Q: What does r2SCAN give for InLaAl$_{2}$Si in I4mm, no. 107?
A: The phonon resistivity ρ$_{ph}$ perpendicular to c at T = 300 K is 42.06 μΩ·cm, the c-axis electron-phonon resistivity at 300 K is 36.54 μΩ·cm, the dimensionless electron–phonon coupling λ$_{el}$-ph is 0.755 and the mean free path l$_{e}$ of conduction electrons at 300 K is 4.579 nm.